Simulation summary

We ran r2SCAN+rVV10 on SnCl4·2H2O in No. 60 and found that its bulk over shear modulus is 1.72, its longitudinal sound speed is 2.98 km/s, its transverse sound speed is 1.71 km/s, its mean sound speed is 1.89 km/s, its Debye temperature is 222 K and its minimum lattice thermal conductivity is 0.55 W/(m K). We ran r2SCAN on the 99Ru Mössbauer spectrum of Mn2RuSi in Pmm2 and found that its isomer shift against Ru metal (Ru) is -0.28 mm/s, its quadrupole coupling (Ru) is 0.41 mm/s, its field gradient Vzz (Ru) is 5.23 ×10²¹ V/m² and its field gradient's asymmetry (Ru) is 0.54.